Computed values

At the r²SCAN level, the Σ27 (115)[1$\bar{1}$0] symmetric tilt GB in fcc Cu containing Si (1.0 solute atoms per nm²) (remark: this method missed its lab check; may depend on the cell's size) shows a strongest-binding-site segregation energy, relative to the most stable site in bulk Cu (negative if bound) of -0.13 eV.
At the RPBE level, Pt transport along the coincidence interface of Cu(111) with β-Si$_{3}$N$_{4}$(0001) (matched at 9:1 surface cells, rotated by 0°, Si3N4 strained by -0.3% and -0.3%) (remark: the same calculation in r2SCAN missed its lab check; an idealized interface) shows a ΔE$_{seg}$ (reference: most stable solute site in bulk Cu, negative = segregation favored) of -0.15 eV.